Simulation summary

amorphous SiO₂ with 4.1 OH/nm², band of the symmetric Si-Cl stretch of Cl bonded to Si (mixed with the skeletal bend at Si bonded to C, two Cl and O; one mode per cell) at the reacting site before the step O-H* + O-Si(nPr)Cl2* → (O)2Si(nPr)Cl* + HCl (earlier: Si(nPr)Cl3 binds at O-H and loses Cl as HCl), 1.5 nm² supercell
functional: r²SCAN+rVV10
remark: not checked against measurements; one small patch, and a learned potential made the glass; less sure, as it couples to atoms that were held
IR intensity per cell with the field normal to the surface: 36 km/mol